Ca3YZr2N6, (010) film, approximately 10 Å in thickness, {11-20}-oriented in the parent hexagonal frame, strontium in place of the outermost calcium by DFT (r2SCAN) => work function 3.33 eV
monoclinic V3WRh8 (space group C2/m) by DFT (r2SCAN) => formation energy -0.29 eV/atom
Cs2NiCl5 (space group I4mm), neutral Cl vacancy (site 2 of 2), 32-atom cell, from the pure elements by DFT (r2SCAN) => formation energy 0.66 eV
monoclinic Ti5Ni5Ge6 (space group Pm), neutral Ge on the Ni site (Ge_Ni) (site 2 of 4), 32-atom cell, chemical potentials of the pure elements by BEEF-vdW (remark: doubtful: it includes the strain energy of another functional's geometry) => formation energy 0.69 eV
Na2TlPO4 (space group I-42m), S substituting for O, 1 in 16 by DFT (PBEsol) => substitution energy 2.66 eV
ZnO, Nb-for-Zn substitution (Nb_Zn), substituted fraction x = 1/18 by DFT (PBEsol) (remark: doubtful: the moment doesn't fit the electron count, so bands are partly filled on this k-mesh) => net spin moment of the cell 1.442 μB, largest spin moment on one atom 0.944 μB
hexagonal Sc2Zn3Al (space group P6_3/mmc), neutral vacancy on the Zn sublattice (V_Zn), 36 atoms/cell by DFT (r2SCAN) => density of states within about 0.4 eV of the Fermi level 0.718 states/eV per atom
monoclinic Cd2Zn3S5 (space group C2), Al-for-Zn substitution (Al_Zn) (site 2 of 2), substituted fraction x = 1/9 by hybrid DFT (HSE06) (remark: doubtful: it includes the strain energy of another functional's geometry) => substitution energy 0.94 eV
tetragonal CuZn2AlS4 (space group I-42m), Pb-for-Al substitution (Pb_Al), substituted fraction x = 1/5 by r²SCAN+rVV10 => net spin moment of the cell 1 μB, largest spin moment on one atom 0.131 μB
monoclinic BaN3Cl (space group P2_1/m) by RS-DDH => median energy of the optical transitions 10.98 eV
trigonal KMnSbI6 (space group P312), (11-20) slab, 7.6 Å thick by HISS (remark: doubtful: the result may have an error that comes from the set-up or the analysis) => largest spin moment on one atom 4.651 μB
BiTaO4 (space group P-1), Pd substituting for Ta (site 1 of 2), 1 in 4 by DFT (r2SCAN) => lattice constant a 5.506 Å, lattice constant b 7.634 Å, lattice constant c 7.722 Å, mean distance from the doped site to its 6 nearest neighbours 1.991 Å, change in volume per atom -2.778 %
orthorhombic Li3Bi (space group Cmcm) by DFT (PBEsol) => lattice constant a 4.743 Å, lattice constant b 8.212 Å, lattice constant c 8.428 Å, density 4.650 g/cm³, mean distance to the nearest neighbour 2.737 Å, mean distance from Bi to its 11 nearest neighbours 2.934 Å; vs experimental value: Li3Bi (cubic, Fm-3m): density = 5.03 g/cm³ (X-ray)
Si3C (space group P-6m2), O substituting for C, 1 in 8 by DFT (PBEsol) => density of states within about 0.4 eV of the Fermi level 0.147 states/eV per atom
orthorhombic Al2NP (space group Pmn2_1), neutral vacancy on the N sublattice (V_N), 32 atoms/cell by DFT-LDA (remark: doubtful: the moment doesn't fit the electron count, so bands are partly filled on this k-mesh) => net spin moment of the cell 0.630 μB, largest spin moment on one atom 0.163 μB
monoclinic Sn2OF5 (space group C2/m), P-for-O substitution (P_O), substituted fraction x = 1/4 by hybrid DFT (HSE06) => calculated widest gap near the Fermi level 2.341 eV, calculated gap between filled and empty levels 2.341 eV, net spin moment of the cell 1 μB, largest spin moment on one atom 0.551 μB
orthorhombic Ag3GaAl2 (space group Pmmn), (010) slab, 13.1 Å thick by DFT-LDA (remark: doubtful: it includes the strain energy of another functional's geometry) => surface energy 1.13 J/m2
trigonal Pd2SnSe3 (space group P-3), neutral He interstitial (He_i), 36 atoms/cell by r²SCAN+D3(BJ)-ATM => density of states within about 0.4 eV of the Fermi level 0.472 states/eV per atom
trigonal In2Al6P5As3 (space group P3m1) by DD-RSH-CAM => calculated widest gap near the Fermi level 1.589 eV, calculated gap between filled and empty levels 1.589 eV
GdPtSi, (110) film, slab thickness of about 7 Å by hybrid DFT (HSE06) => work function 3.84 eV
trigonal Cd2Zn4S3Te3 (space group P3m1), Sb-for-Cd substitution (Sb_Cd) (next to 3 S and 1 Te), substituted fraction x = 1/8 by r²SCAN0 => calculated widest gap near the Fermi level 1.717 eV, calculated gap between filled and empty levels 1.717 eV, net spin moment of the cell 1 μB, largest spin moment on one atom 0.365 μB
triclinic Si2Sb2Te3S3 (space group P1) by rev-vdW-DF2 => mean distance from S to its nearest neighbour 2.168 Å
tetragonal MgHf2Zr (space group P4mm) by DFT (PBEsol) => lowest optical phonon at the zone centre (negative if imaginary) 95.24 cm⁻¹
α-Sr2VO4 (space group I4/mmm), (100) surface, 5.7 Å film by r²SCAN+rVV10 => net magnetic moment 0.14 μB/atom
monoclinic BaMoO4 (space group P2_1/m), (001) slab, 22.4 Å thick by HLE16 => electron affinity 3.13 eV
trigonal Ba3Ru2BiO9 (space group P-3m1), neutral vacancy on the Ru sublattice (V_Ru), 30-atom cell, chemical potentials of the pure elements by DFT (PBEsol) => formation energy 3.64 eV
trigonal CsAgZrF6 (space group P312), neutral vacancy on the Cs sublattice (V_Cs), 54 atoms/cell by DFT (r2SCAN) => net spin moment of the cell 1 μB, largest spin moment on one atom 0.129 μB
AlB2-type TiB2 (space group P6/mmm), Li-for-Ti substitution (Li_Ti), substituted fraction x = 1/8 by DFT (PBEsol) => density of states within about 0.4 eV of the Fermi level 0.185 states/eV per atom
monoclinic Mg2AgInSe4 (space group Cm), (010) slab, 10.6 Å thick by HISS => ionization energy 6.33 eV
hexagonal La3RhIn3Sn2 (space group P-62m), (10-10) slab, 13.3 Å thick by hybrid DFT (HSE06) => work function 3.17 eV
tetragonal Cd5S4Te (space group I-4m2), (100) slab, 6.3 Å thick by hybrid DFT (HSE06) => ionization energy 5.66 eV
tetragonal Sc4HfCu5 (space group P4/mmm), (101) slab, 9.4 Å thick by PET-OMAD-S (machine-learned potential) => surface energy 1.74 J/m2